DFT results

Q: What does PBE0 give for Pb2CdSnS4 (space group P4mm) (+1% biaxial strain in the (001) plane)?
A: The calculated electronic band gap is 1.09 eV.